{"formula": "GeSiS3", "sg": "P21/c", "xc": "rVV10", "remark": "without LO-TO splitting", "highest Γ-point phonon frequency [cm⁻¹]": 564}